Within LAK on r2SCAN geometries, a Zn atom (bonded to 4 O at 1.96 to 2.10 Å) in a-InGaZnO4 (low density, 5.53 g/cc) (defect-free, quenched sample 2) (remark: such values missed their lab check; a learned potential made the glass) is found to have a quadrupole coupling C_Q of ⁶⁷Zn of -21.4 MHz.